DFT results

HSE06 run on V2Nb2CN3 [Pm] finished: electronic DOS in a window of about ±0.2 eV centered on the Fermi energy = 0.360 states/eV per atom